Calculated properties

formula & space group & case & functional & Debye temperature derived from elastic moduli [K] \\
\hline
TaNbS & P21/m & 2 + 2 superlattice & rVV10 & 297.9 \\
tetragonal ordered InSe0.5S0.5 & P4/mmm, no. 123 & SL with (m, n) = (1, 1) & PBEsol & 216.3 \\
orthorhombic PdAg4 & Immm, no. 71 & - & EAM (force field) & 234.5 \\
Mg2Pd3Au3 & Pmm2 & 1 + 1 superlattice & PET-OMat-S (machine-learned potential) & 222.2 \\
HfTiIr & Imma & - & PET-OMat-S (machine-learned potential) & 306.1 \\
monoclinic Ba2SrMgSe4 & P2/m, no. 10 & - & MACE-MPA-0 (machine-learned potential) & 224.8 \\
trigonal KNaCu2TeSe & P3m1, no. 156 & SL with (m, n) = (1, 1) & PBEsol & 246.2 \\
monoclinic LaLuO3 & P2/m, no. 10 & SL with (m, n) = (1, 1) & PBEsol & 320.3 \\
trigonal LuScCu2Si2 & P-3m1, no. 164 & SL with (m, n) = (1, 1) & SevenNet-0 (machine-learned potential) & 299.1 \\
trigonal Ba2H2O2BrCl & P3m1, no. 156 & SL with (m, n) = (1, 1) & PBEsol & 186.2 \\
tetragonal MgZnSi & P42/mmc, no. 131 & SL with (m, n) = (1, 1) & r²SCAN & 424.3 \\
orthorhombic TaCoPtAl & Pmma, no. 51 & - & EAM (force field) & 270.2 \\
monoclinic Na4SiGeO6 & Cm, no. 8 & SL with (m, n) = (1, 1) & MACE-MPA-0 (machine-learned potential) & 451.0 \\
rhombohedral Pt3Cu2 & R-3m, no. 166 & - & PBEsol & 301.1 \\
LaAlSe2 & Pm & - & PET-OMAD-S (machine-learned potential) & 265.0 \\
orthorhombic LuScMn2Ru2Ge4 & C222, no. 21 & - & MACE-MPA-0 (machine-learned potential) & 308.9 \\